Simulation summary

Sn2Sc2Te5 (P-3m1, #164) | r2SCAN+rVV10 | lowest zone-center optical phonon frequency (negative if imaginary) 34.04 1/cm
ZrCoNiSi2 (I-4m2, #119) | DFT-HSE06 | average volume per atom 13.7 Å3/atom
lithium metal (Im-3m, #229) | SCAN | electronic density of states near the Fermi level (within about 0.4 eV) 0.455 states/eV per atom
LaYInAl (F-43m, #216) | SCAN+rVV10 | E_form -0.54 eV/atom
tetragonal zirconium dioxide, -1% (100) biaxial strain | DFT-r2SCAN | E_strain 2.392 meV atom⁻¹ | average in-plane stress (tensile positive) -3.110 GPa
NbMo3Se8 (P-6m2, #187) | HSE06+D3(BJ) | electronic density of states near the Fermi level (within about 0.4 eV) 0.175 states/eV per atom | polycrystalline shear modulus in the Voigt-Reuss-Hill approximation 48.00 GPa | Young's modulus (Voigt–Reuss–Hill average) 116.1 GPa | C11 204.8 GPa | C12 51.49 GPa | C13 15.81 GPa
ZrZnSn2 (P4/mmm), at 1.5 GPa | DFT-r2SCAN | average volume per atom 20.7 Å3/atom
Al3B2As5 (Imm2, #44), +3% (100) biaxial strain | DFT-HSE06 (remark: without LO-TO splitting) | maximum zone-center phonon frequency (no LO-TO splitting) 585 1/cm